SrRhCoSi2 (I-4m2), (100) surface, 4.0 Å film; r²SCAN; surface energy σ: 1.63 J m-2
Ni3AgSn2Bi (Cm, monoclinic), (010) slab, t_film = 4.2 Å; LDA (remark: doubtful: it includes the strain energy of another functional's geometry); surface energy σ: 1.09 J m-2
MnSn (P6/mmm, hexagonal), (10-11) slab, t_film = 4.2 Å; r²SCAN; surface energy σ: 1.03 J m-2
Ca2Pd6Ge3 (P-62m, hexagonal), (10-10) slab, t_film = 6.3 Å; HSE06 (remark: doubtful: it includes the strain energy of another functional's geometry); surface energy σ: 1.00 J m-2
Th2Pd2In (P4/mbm, tetragonal), (100) slab, t_film = 15.6 Å; HSE06 (remark: doubtful: it includes the strain energy of another functional's geometry); surface energy σ: 1.56 J m-2
TaRhCuGa (F-43m, cubic), (110) slab, t_film = 8.6 Å; optB88-vdW (remark: doubtful: it includes the strain energy of another functional's geometry); surface energy σ: 1.82 J m-2
Mg2ScPd (F-43m, cubic), (110) slab, t_film = 7.1 Å; r2SCAN+rVV10 (remark: doubtful: it includes the strain energy of another functional's geometry); surface energy σ: 1.16 J m-2
MgSn4Te5 (R-3m, rhombohedral), (11-20) slab, t_film = 4.4 Å; PBEsol; surface energy σ: 0.23 J m-2
Ag2PbBr4 (C2/m, monoclinic), (110) slab, t_film = 12.7 Å; vdW-DF2 (remark: doubtful: it includes the strain energy of another functional's geometry); surface energy σ: 0.29 J m-2
SrPd2Ge2 (I4/mmm), (100) surface, 8.7 Å film; PBEsol; surface energy σ: 1.04 J m-2
Sn4GeTe5 (R-3m, rhombohedral), (11-20) slab, t_film = 8.8 Å; r²SCAN (remark: doubtful: it includes the strain energy of another functional's geometry); surface energy σ: 0.21 J m-2
Ti3ZnAl2 (P4/mmm, tetragonal), (110) slab, t_film = 7.9 Å; HSE06 (remark: doubtful: it includes the strain energy of another functional's geometry); surface energy σ: 1.87 J m-2
CuTeSe (P213, cubic), (001) slab, t_film = 9.4 Å; r²SCAN; surface energy σ: 0.17 J m-2
InAlSb2 (P-4m2, tetragonal), (100) slab, t_film = 20.2 Å; PBEsol; surface energy σ: 0.52 J m-2
YNiGeSi (Cmcm, orthorhombic), (001) slab, t_film = 8.0 Å; r²SCAN; surface energy σ: 1.31 J m-2
MgLaYAl (F-43m, cubic), (110) slab, t_film = 7.9 Å; r²SCAN; surface energy σ: 1.02 J m-2